Simulation summary

When the reaction Ta-N + HBr → Ta-Br + H-N of one molecule with one Ta-N bond in a-Ta3N5 (prior to adsorption, one representative bond of length 2.18 Å between the Ta to be attacked (bound to 6 N) and the leaving N (bound to 3 Ta, at 92° and 95° to the bond)) is calculated with r2SCAN+rVV10 (remark: a learned potential made the glass), the Bader effective charge of the Ta being attacked is 2.54 e and the Bader charge of the leaving nitrogen is -1.46 e.